Simulation summary

- A15 Ta₃Au, +1% equibiaxial strain in (001), other strain components zero: TM calculated band gap 0.00 eV; vs expt.: unstrained Ta3Au (A15, Pm-3n): band gap 0 eV (a metal, no gap)